formula  case  functional  remark  shift of the transition-state energy by the inhibitor, inhibited less uninhibited surface, each at its best site [eV]
clean Cu(111)  reaction Ru(tmm)(CO)3 → Ru(tmm)(CO)2* + CO* (Ru(tmm)(CO)3 = tricarbonyl(trimethylenemethane)ruthenium) at a full inhibitor layer of hexafluoroacetylacetone (enol) (bound by Hhfac → C5HO2F6* + ½ H2; 2.7 per nm²), less one molecule per cell,, 1.48 nm² periodic slab model  r2SCAN+rVV10  not checked against measurements; the inhibitors move aside, over an unknown barrier  -0.27